With r2SCAN, we obtain for Ba4IrO7 (space group Pc) a G of 37 GPa and a Young's modulus (Y) of 95 GPa. With r2SCAN, we obtain for CoRhGe2 (space group P21/m) a G of 82 GPa and a Young's modulus (Y) of 209 GPa. Calculations on AgZn2AlTe4 (space group Pmn21) with r2SCAN yield a G of 21 GPa and a Young's modulus (Y) of 55 GPa. Calculations on Mg3ZnSc8Se16 (space group R3m) with r²SCAN+rVV10 yield a G of 24 GPa and a Young's modulus (Y) of 65 GPa. Calculations on ZnFe3Ga28N32 (space group P3m1) with PBEsol yield a G of 90 GPa and a Young's modulus (Y) of 233 GPa. Calculations on Pd6Zn2B (space group I4/m) with r2SCAN yield a G of 43 GPa and a Young's modulus (Y) of 119 GPa. With r2SCAN, we obtain for HfTeO4 (space group Pna21) a G of 53 GPa and a Young's modulus (Y) of 135 GPa. Calculations on GeSi3C4 (space group Pmn21) with r²SCAN+rVV10 yield a G of 191 GPa and a Young's modulus (Y) of 444 GPa. With r²SCAN+rVV10, we obtain for CsGaSb2 (space group P42/mnm) a G of 12 GPa and a Young's modulus (Y) of 32 GPa. Calculations on CoAl5 (space group I4/mcm) with r2SCAN yield a G of 57 GPa and a Young's modulus (Y) of 145 GPa. Calculations on MgTa2B6 (space group R-3m) with r2SCAN yield a G of 249 GPa and a Young's modulus (Y) of 570 GPa. Calculations on PtSnSe (space group Pca21) with r²SCAN+rVV10 yield a G of 64 GPa and a Young's modulus (Y) of 163 GPa. With r2SCAN, we obtain for Hf3CuO (space group Cmcm) a G of 82 GPa and a Young's modulus (Y) of 212 GPa. Calculations on Pt7Al (space group Fm-3m) with r2SCAN yield a G of 68 GPa and a Young's modulus (Y) of 187 GPa. Calculations on CoSiN2 (space group I-42d) with r²SCAN+rVV10 yield a G of 115 GPa and a Young's modulus (Y) of 293 GPa. Calculations on Be2Ta3N4 (space group P63/mmc) with r2SCAN yield a G of 144 GPa and a Young's modulus (Y) of 373 GPa. With r2SCAN, we obtain for ZnBe2N2 (space group P-3m1) a G of 91 GPa and a Young's modulus (Y) of 238 GPa. Calculations on BaHgSe2 (space group Cmc21) with r2SCAN yield a G of 14 GPa and a Young's modulus (Y) of 35 GPa. With r2SCAN, we obtain for cesium cyanate (space group Ima2) a G of 8 GPa and a Young's modulus (Y) of 21 GPa. With r2SCAN, we obtain for CeNb2C3 (space group P-3m1) a G of 139 GPa and a Young's modulus (Y) of 349 GPa. With r2SCAN, we obtain for Ba24AgIn16P31 (space group P1) a G of 21 GPa and a Young's modulus (Y) of 54 GPa. Calculations on Be4N2S (space group Fd-3m) with r²SCAN+rVV10 yield a G of 148 GPa and a Young's modulus (Y) of 348 GPa. With r2SCAN, we obtain for ScCuSi (space group Pnma) a G of 68 GPa and a Young's modulus (Y) of 172 GPa. With r2SCAN, we obtain for Cs3GdLu2O6 (space group P63/mcm) a G of 46 GPa and a Young's modulus (Y) of 117 GPa.